| compound | symmetry | system | functional | remark | highest-frequency Γ mode without LO–TO splitting [1/cm] |
|---|---|---|---|---|---|
| BaPbCdO2Br2 | Cm | - | DFT (PBEsol) | without LO-TO splitting | 506 |
| Ba2AlBiO6 | Fm-3m | - | DFT (PBEsol) | without LO-TO splitting | 676 |
| ScIn2Al | P4/mmm | on the lattice of YIn2Al | DFT (PBEsol) | without LO-TO splitting | 204 |
| MgCdZnO3 | P-3m1 | -3% uniaxial deformation along [0001], cell otherwise fixed | r2SCAN+D4 | without LO-TO splitting | 636 |
| ZrTi2VGe2 | P4mm | - | PET-OMat-S (machine-learned potential) | without LO-TO splitting | 329 |
| CaLaIr2 | Fm-3m | - | SevenNet-0 (machine-learned potential) | without LO-TO splitting | 186 |
| KTlSi | P-6m2 | - | GAM | without LO-TO splitting | 261 |
| YSnN2 | R-3m | - | DFT (PBEsol) | without LO-TO splitting | 447 |
| HfPdCoSi2 | I-4m2 | - | PET-OMat-S (machine-learned potential) | without LO-TO splitting | 520 |
| Li2H6PtO6 | P-3 | under biaxial strain of -1.5% in the (0001) plane | MACE-MPA-0+D3(BJ) (machine-learned potential) | without LO-TO splitting | 3303 |
| Zr2InN | R-3m | on the lattice of Ti2InN | r2SCAN meta-GGA | without LO-TO splitting | 645 |
| PdPtSb | F-43m | - | DFT (PBEsol) | without LO-TO splitting | 183 |